Computed values

When N on O's site in Y4Si2O7S3 (I41/amd) (site 8e at 0 0.25 0.15) is calculated with r2SCAN with HSE06 band edges, the number of unpaired electrons in the +1 charge state is 0.00, the number of unpaired electrons in the 0 charge state is 1 and the number of unpaired electrons in the -1 charge state is 0.00.
When the (101) face of Rb₃Mn₂Cl₇ (I4/mmm) (terminated by half a plane of Rb over Cl, Rb and Cl) is calculated with r2SCAN+U+rVV10, the sphere-integrated magnetic moment of the topmost manganese atoms is 4.39 μ_B.
We ran r²SCAN on a defect pair of N substituting for O and Y substituting for Hf in monoclinic hafnia (P2₁/c) and found that its pairing energy for N(O)⁴⁺ + Y(Hf)¹⁻ → (N(O)–Y(Hf))³⁺ (> 0 is attractive) is 1.18 eV and its pairing energy for N(O)¹⁻ + Y(Hf)¹⁻ → (N(O)–Y(Hf))²⁻ (> 0 is attractive) is -0.40 eV.
We ran HSE on the Cd vacancy in CdGa₄As₄S (R3m) (remark: further charges may be stable) and found that its (1−/2−) charge transition level above the VBM is 0.53 eV and its (1−/2−) charge transition level below the CBM is 0.71 eV.
When the (100) surface of tetragonal MnFeAs (P4/nmm) (ending in MnFeAs over MnFeAs) is calculated with r²SCAN, the work function φ is 4.33 eV.
When the dilute limit of Si doping in Ti₃O (P3̄1c) is calculated with r²SCAN (remark: it replaces Ti; with a chemical potential of -0.14 eV for the replaced atom), the solution energy E_sol (elemental solute reference) is 0.46 eV.
We ran r²SCAN on the (112̄2) face of La₅Sn₃C (P6₃/mcm) (terminated by Sn over 2 La) and found that its surface formation energy is 0.76 J/m^2.
When the (1̄21) face of Tm₂(C₂O₄)₃·6H₂O (P1̄) (terminated by TmC₂O₆H₅ over CO₃H) is calculated with r2SCAN+rVV10 (remark: 4f levels left out), the half the trace of the surface stress tensor (tensile positive) is -0.1 N/m.
When the Be vacancy in BeCN₂ (I4̄m2) (in equilibrium with the competing phases the host would decompose into) is calculated with r2SCAN with HSE06 band edges (remark: further charges may be stable), the formation energy at the VBM for charge state -1 is 4.78 eV and the formation energy at the VBM for charge state -2 is 7.00 eV.
When a defect pair of Si substituting for Hf and Si substituting for Hf in ordered Hf₀.₅Zr₀.₅O₂ (Pc) (ordered alloy) is calculated with HSE (remark: some electrons of Si_Hf–Si_Hf(-2) may be the host's own), the total spin moment for q = -2 is 0 μ_B.
When vanadium substituting for Ga in CuAu-ordered Ga₀.₅Al₀.₅N is calculated with r2SCAN with HSE06 band edges, the PL FWHM (300 K, hole capture, initial charge 0) is 0.61 eV.
We ran r2SCAN+U on the (01-12) surface of FeIn(BO3)2 (R-3) (ending in half a plane of B2O2 over 2 O, from the bulk band edges) and found that its valence band maximum below the vacuum level is 7.90 eV.
We ran r²SCAN on the (110) face of NiRhBO₅ (Cc) (terminated by O over B, O and NiO, from the bulk band edges) and found that its EA is 6.77 eV.
We ran r2SCAN with HSE06 band edges on In on the Cu site in ordered CuIn₀.₅Ga₀.₅O₂ (P3̄m1) (remark: further charges may be stable) and found that its photoluminescence linewidth at 300 K for recombination of a conduction-band electron with the defect in charge state +2 is 0.34 eV.
When the (101) face of Sr₃Cu₂Sc₂O₅S₂ (I4/mmm) (terminated by ScO over O, from the bulk band edges) is calculated with r²SCAN, the valence band maximum below the vacuum level is 3.94 eV.
When a defect pair of Te substituting for As and the As vacancy in zinc-blende gallium arsenide is calculated with r²SCAN (remark: Te_As–v_As can rearrange into a lower defect; v_As can rearrange into a lower defect), the pairing energy for Te(As)¹⁺ + V(As)¹⁺ → (Te(As)–V(As))²⁺ (> 0 is attractive) is 0.10 eV.
We ran r²SCAN on Al on Si's site next to a vacancy of C in 3C-SiC (F-43m) and found that its (1+/0) charge transition level above the VBM is 1.65 eV.
We ran r2SCAN+rVV10 on the (101) face of Ag₃SiSe₄ (I4̄2m) (terminated by Ag over Se) and found that its work function φ is 5.30 eV.
We ran HSE on the (110) surface of alpha-CsCl (Pm-3m) (ending in CsCl over CsCl, from the bulk band edges) and found that its valence band maximum below the vacuum level is 6.62 eV. Experiment gives CsCl (Pm-3m) an ionisation energy of 7.71 eV (photoelectric threshold).
We ran r²SCAN on O on N's site next to a vacancy of B in BN (F-43m) (remark: v_B(-3) may not be converged) and found that its pairing energy for O(N)¹⁺ + V(B)³⁻ → (O(N)–V(B))²⁻ (> 0 is attractive) is 4.02 eV.
We ran HSE on O on As's site in Ba2MgAs2 (Cmc21) (site 4a at 0 0.17 0.71) and found that its (1+/0) charge transition level above the VBM is 1.33 eV and its donor ionization energy (1+/0) is 0.14 eV.
We ran HSE on a chemically disordered alloy of Bi₂O₂.₂₅S₀.₇₅ (P2₁/c) (remark: The cell didn't keep the structure that is given, since its atoms moved up to 1.2 Å from their sites, so its values are those of a distorted form) and found that its bandgap calculated with spin–orbit coupling (SOC) is 2.04 eV.
When a defect pair of Y substituting for Ca and Y substituting for Ca in fluorite calcium fluoride is calculated with r²SCAN (remark: the host may rearrange around Y_Ca–Y_Ca(0)), the metastable (1+/0) charge transition level above the VBM is 6.84 eV.
We ran r²SCAN on the (101̄0) face of MnFeGe (P3̄m1) (terminated by FeGe over 2 Mn) and found that its half the trace of the surface stress tensor (tensile positive) is 2.6 N/m.
We ran r2SCAN with HSE06 band edges on O substituting for N in Y₅ScN₆ (C2/m) (Wyckoff position 8j (0.24, 0.34, 0.75), chemical potential limit giving the lowest defect formation energy) (remark: Its formation energy is below zero at every Fermi level, so either the crystal takes up this defect in bulk, or a competing phase that would limit it isn't listed) and found that its E_form (EF at midgap) is -1.30 eV.
When a Cl interstitial in monoclinic gallium(III) oxide (under the most favorable growth conditions for the defect) is calculated with r2SCAN with HSE06 band edges, the E_form (EF at midgap) is 5.20 eV.
We ran r2SCAN+rVV10 on a chemically disordered alloy of BaAgSb₀.₂₆₇P₀.₇₃₃ (P6₃/mmc) and found that its ΔEf is -0.88 eV per atom.
When the (100) face of SrPd₂Al₅ (Immm) (terminated by SrPd₂Al₅ over SrPd₂Al₅) is calculated with r²SCAN, the displacement of surface palladium atoms away from the middle of the slab is -0.08 Å, the displacement of surface strontium atoms away from the middle of the slab is 0.06 Å and the displacement of surface aluminum atoms away from the middle of the slab is -0.10 Å.
We ran r²SCAN on diffusion of interstitial He in rock-salt magnesium oxide (q=0) and found that its migration energy (Em) for three-dimensional transport is 0.79 eV.
We ran r2SCAN with HSE06 band edges on interstitial O in zinc orthostannate (Cmmm) (under the most favorable growth conditions for the defect) (remark: further charges may be stable) and found that its E_form (EF at midgap) is 2.94 eV.
We ran r2SCAN with HSE06 band edges on B vacancy in MgB2C2 (Cmce) (site 8f at 0 0.09 0.22, in the growth that favours it most) (remark: further charges may be stable) and found that its E_form (EF at midgap) is 4.34 eV.
When Mg substituting for In in SrIn₂Se₄ (Fddd) (Wyckoff site 32h, x = 0.09, y = 0.0, z = 0.95, growth conditions giving the lowest defect formation energy) is calculated with r2SCAN+rVV10 with HSE06 band edges (remark: further charges may be stable), the formation energy at the VBM for charge state 0 is 1.14 eV and the formation energy at the VBM for charge state -1 is 1.65 eV.